Simulation summary

r2SCAN+DMFT at 600 K with a fixed double counting run on CaFe2As2 (P-3m1), double counting: fixed, bands: r2scan, kelvin: 600 finished: sensitivity of the electrical resistivity to a factor-of-ten decrease in the assumed scattering rate = 2 %, DMFT power factor in the paramagnetic state at 600 K = 0.7 μW/(cm K²), paramagnetic-state electron thermal conductivity at 600 K from dynamical mean-field theory = 3.9 W/m·K
r2SCAN+DMFT at 600 K with a fixed double counting run on orthorhombic Co₂Ni₃As₂ (Ibam) finished: sensitivity of the electrical resistivity to a factor-of-ten decrease in the assumed scattering rate = 78 %
r2SCAN+DMFT at 600 K with a fixed double counting run on orthorhombic SmMnGa (Pnma), double counting: fixed, bands: r2scan, kelvin: 600 finished: sensitivity of the electrical resistivity to a factor-of-ten decrease in the assumed scattering rate = 0.00 %, DMFT power factor in the paramagnetic state at 600 K = 0.0 μW/(cm K²), paramagnetic-state electron thermal conductivity at 600 K from dynamical mean-field theory = 6.6 W/m·K
r2SCAN+DMFT at 600 K with a fixed double counting run on hexagonal Fe₃GaTe₂ (FGaT) (P6₃/mmc), double counting: fixed, bands: r2scan, kelvin: 600 finished: sensitivity of the electrical resistivity to a factor-of-ten decrease in the assumed scattering rate = 2 %, DMFT power factor in the paramagnetic state at 600 K = 0.6 μW/(cm K²), paramagnetic-state electron thermal conductivity at 600 K from dynamical mean-field theory = 4.9 W/m·K
r2SCAN+DMFT at 600 K with a fixed double counting run on LiFe3AlSi3N8 (P-4), double counting: fixed, bands: r2scan, kelvin: 600 finished: sensitivity of the electrical resistivity to a factor-of-ten decrease in the assumed scattering rate = 22 %, DMFT power factor in the paramagnetic state at 600 K = 0.0 μW/(cm K²), paramagnetic-state electron thermal conductivity at 600 K from dynamical mean-field theory = 1.1 W/m·K
r2SCAN+DMFT at 600 K run on tetragonal RuVO₄ (P4̄2₁m), double counting: following, bands: r2scan, kelvin: 600 finished: sensitivity of the electrical resistivity to a factor-of-ten decrease in the assumed scattering rate = 40 %, paramagnetic-state electron thermal conductivity at 600 K from dynamical mean-field theory = 2.7 W/m·K
r2SCAN+DMFT at 600 K with a fixed double counting run on orthorhombic ErCoSi (Pnma) finished: sensitivity of the electrical resistivity to a factor-of-ten decrease in the assumed scattering rate = 85 %
r2SCAN+DMFT at 600 K with a fixed double counting run on triclinic Mg₂Fe₃GeSi₂N₈ (P1) finished: sensitivity of the electrical resistivity to a factor-of-ten decrease in the assumed scattering rate = 37 %, DMFT power factor in the paramagnetic state at 600 K = 0.1 μW/(cm K²), paramagnetic-state electron thermal conductivity at 600 K from dynamical mean-field theory = 0.7 W/m·K
r2SCAN+DMFT at 600 K with J = 1.1 eV and a fixed double counting run on triclinic Ba₂Mn₃GaGeAs₃ (P1), j: 1.1, double counting: fixed, bands: r2scan, kelvin: 600 finished: sensitivity of the electrical resistivity to a factor-of-ten decrease in the assumed scattering rate = 12 %, paramagnetic-state electron thermal conductivity at 600 K from dynamical mean-field theory = 1.0 W/m·K
r2SCAN+DMFT at 600 K with U = 3.4 eV and a fixed double counting run on tetragonal Co₃Pt (I4/mmm), u: 3.4, double counting: fixed, bands: r2scan, kelvin: 600 finished: sensitivity of the electrical resistivity to a factor-of-ten decrease in the assumed scattering rate = 55 %
r2SCAN+DMFT at 600 K with a fixed double counting run on monoclinic Mn₅Fe₂ (C2/c) finished: sensitivity of the electrical resistivity to a factor-of-ten decrease in the assumed scattering rate = 4 %, DMFT power factor in the paramagnetic state at 600 K = 0.0 μW/(cm K²), paramagnetic-state electron thermal conductivity at 600 K from dynamical mean-field theory = 14.0 W/m·K
r2SCAN+DMFT at 600 K with a fixed double counting run on Ti4V4Fe14NiBeSi8 (F-43m), double counting: fixed, bands: r2scan, kelvin: 600 finished: sensitivity of the electrical resistivity to a factor-of-ten decrease in the assumed scattering rate = 60 %